Calculations on the gas-phase dissociative electron attachment e⁻ + InH3(PMe3) → InH3⁻ + PMe3 with r²SCAN-D4//ωB97X-D3(BJ) (remark: not checked against measurements) yield a 0 K thermochemical threshold energy of 0.27 eV.